Compound, Symmetry, Case, Method, Bader charge of Sb [e], Magnetic moment of Sb [μB], Relaxation volume [Å³], Shortest Sb-Si distance [Å], Shortest Sb-Mo distance [Å]
tetragonal MoSi2, "I4/mmm, tetragonal", Sb(Mo) defect, DFT-r2SCAN, 0.10, 0, 13.8, 2.77, 3.17